Simulation summary

Task: estimate the DFT (LDA) result for a sheet of TiZrSe2Te2 (remark: doubtful).
Answer: work function 5.19 eV